Calculated properties

## CuTi2O5 (space group C2/c), neutral copper vacancy (V_Cu), 32-atom supercell, referenced to the pure elements
HSE06 hybrid DFT results
remark: doubtful: it includes the strain energy of another functional's geometry
defect formation enthalpy ΔHf: 4.4 eV

## Ta2W3 (space group R-3m), neutral tungsten vacancy (V_W) (next to 6 Ta and 2 W), 35-atom simulation cell, Ta-rich chemical potentials
r2SCAN meta-GGA results
defect formation enthalpy ΔHf: 3.3 eV